Calculated properties

CuCd2InSe4 [I-42m] by r2SCAN+rVV10 with the gap of HSE06, with independent particles -> thin-film extinction coefficient (k) at λ = 365 nm 0.71, index of refraction of the film at 365 nm 2.40